formula  space group  system  method  remark  result
BaSrPdAg  F-43m  Ni substituting for Ag, 1 in 8  HSE  doubtful: it includes the strain energy of another functional's geometry  substitution energy 0.84 eV
CoSn2  I4/mcm  Zr substituting for Co, 1 in 8  r²SCAN  -  lattice constant a 6.447 Å; lattice constant c 5.472 Å; mean distance from the doped site to its 10 nearest neighbours 2.875 Å; change in volume per atom 5.215 %
orthorhombic Co₃Ni₃Cu₁₀  Cmmm  -  r²SCAN  -  spin polarisation near the Fermi level -55.91 %; largest spin moment on one atom 1.941 μB; energy of mixing from Ni3Cu5 and Co3Cu5 in the Fmmm structure 11.06 meV/atom
rhombohedral ordered In₀.₂Al₀.₈As₀.₂Sb₀.₈  R3m  Mg-for-In substitution, 1 in 4  GGA-PBEsol  doubtful: the moment doesn't fit the electron count, so bands are partly filled on this k-mesh  net spin moment of the cell 0.555 μB; largest spin moment on one atom 0.063 μB
NiAu4Cu2  I4/mmm  neutral Au-on-Ni antisite, 28-atom cell, from the pure elements  PET-OMat-S (machine-learned potential)  -  formation energy 0.11 eV
monoclinic ordered WSe₁.₅Te₀.₅  P2/m  -  TASK  -  electron effective mass 0.53 electron masses
Ba2InPbP  -  (010) film, about 10 Å thick (on the ordered crystal's own axes), with Al for the outermost In  GGA-PBEsol  -  electron affinity 2.93 eV
rhombohedral Y₂Rh₃Si  R3̄m  neutral Si-on-Rh antisite, 24-atom cell  HSE  -  density of states within about 0.4 eV of the Fermi level 0.400 states/eV per atom
orthorhombic NaCdAs(001) surface  Pnma  8.0 Å film  HSE  doubtful: it includes the strain energy of another functional's geometry  surface energy 0.46 J/m²
orthorhombic Ti₂Cu₃Al(100) surface  Cmmm  6.2 Å film  BEEF-vdW  -  magnetic moment 0.34 μB per atom
LaCoPdP₂  -  (110) surface slab, about 8 Å thick ({100} on the underlying tetragonal axes)  GGA-PBEsol  -  work function 4.02 eV
orthorhombic V₂AuS₄  Imm2  -  r²SCAN  -  lattice constant a 3.204 Å; lattice constant b 14.90 Å; lattice constant c 5.564 Å; density 5.338 g/cm³; mean distance to the nearest neighbour 2.319 Å; mean distance from Au to its 2 nearest neighbours 2.289 Å
orthorhombic calcium zirconate  Pnma  Ta-for-Ca substitution, 12.5% Ta  HSE  -  theoretical widest gap near the Fermi level 3.647 eV; theoretical gap between filled and empty levels 1.595 eV; net spin moment of the cell 1 μB; largest spin moment on one atom 0.417 μB
monoclinic Na₃CuHg₂Ge₂S₈  C2  -  PET-MAD-S 1.6 (machine-learned potential)  -  volume 23.7 Å³ per atom
monoclinic ordered Ga₀.₃₇₅Al₀.₆₂₅As  Cm  -  r2SCAN+rVV10  -  theoretical widest gap near the Fermi level 1.472 eV; theoretical gap between filled and empty levels 1.472 eV
YHOSe  P21/m  (100) surface, 20.6 Å film  r²SCAN  -  surface energy 0.54 J/m²